First-principles data

[r²SCAN] Pd7Fe5 [C2/m, #12]: net spin moment = 1.5 μB/atom
[HSE] YInSe3 [R3m]: theoretical direct band gap = 1.49 eV
[evGW0 from r2SCAN] Ge3P4 [P-43m]: evGW0 direct band gap = 0.95 eV
[r2SCAN0] Pt3Ba4O9 [P1, #1]: ΔHf = -2.0 eV atom⁻¹
[r2SCAN+rVV10] WSrN3 [P1, #1], (010) face (remark: may be polar): surface energy = 1.4 J m-2
[r²SCAN] strontium zirconate (SrZrO3) [Pnma, #62]: density = 5.42 g cm⁻³, energy relative to competing phases = -38 meV/atom, cohesive energy = 6.78 eV atom⁻¹; vs experiment: density 5.48 g/cm³
[GGA-PBEsol] Ga9Mg2La3 [Immm, #71]: density = 6.34 g cm⁻³, energy relative to competing phases = 4 meV/atom, total DOS at the Fermi energy = 0.32 per eV per atom
[r2SCAN+rVV10] rock-salt SrTe [Fm-3m]: ΔHf = -2.0 eV atom⁻¹
[r²SCAN] CdSr3Na3 [Imm2, #44]: ΔHf = 0.0 eV atom⁻¹
[r²SCAN] Bi4Sc5Se [C2/m, #12]: volume per atom = 26 A^3/atom
[r²SCAN] Ca2PdZn2 [Immm], (114) surface: workfunction = 3.0 eV
[G0W0@r2SCAN (with r2SCAN's spin-orbit coupling added)] In2GeS [I-42d, #122]: theoretical G0W0+SOC direct band gap = 0.53 eV, theoretical offset of the smallest direct gap above the band gap in G0W0 with SOC = 0.00 eV
[r2SCAN+U] chromium(II) orthosilicate (Cr2SiO4) [Fddd, #70]: density = 4.23 g cm⁻³, energy relative to competing phases = 90 meV/atom
[derived from AMSET without the carriers' screening of phonons (r2SCAN's bands fitted to HSE06's, with spin-orbit coupling), and from the phonons' Boltzmann equation (r2SCAN+rVV10)] GaMg2LiSe4 [Pmn2_1, #31], temperature: 300: peak p-type ZT at 900 K with the lattice thermal conductivity scaled from 300 K = 0.154
[BSE on r2SCAN] Al2GaP3 [Cc, #9]: linear dichroism in P K-edge XAS = 0.11 Mb, BSE depth of the lowest-energy P K-edge XAS peak below the CBM = -1.8 eV
[r²SCAN] La4O [Pm-3m]: shear modulus G = 23 GPa, tensile modulus = 58 GPa